DFT results

At the DFT (r2SCAN) level, a (101)-oriented surface of SmZn2Al2 (space group I4/mmm) (terminated by a half layer of Sm, with Al beneath) shows a vertical relaxation of surface samarium (negative towards the centre of the slab) of -0.24 angstrom.
According to hybrid DFT (HSE06), a (001)-oriented surface of MgP4 (space group P21/c) (terminated by a half layer of P, with Mg beneath, from the bulk band edges) has a VBM depth below vacuum of 5.0 eV.
At the r²SCAN+rVV10 with HSE06 band edges level, nitrogen replacing selenium in InAsSe3 (space group C2/m) (4i, frac. coords. 0.43 0 0.81, growth conditions minimizing the defect's E_form) (remark: further charges may be stable) shows a defect formation energy at mid-gap of 2.61 eV.
At the hybrid DFT (HSE06) level, germanium replacing gallium in β-Ga2O3 (space group C2/m) (remark: shallow levels aren't counted) shows an only stable charge state of 1 e.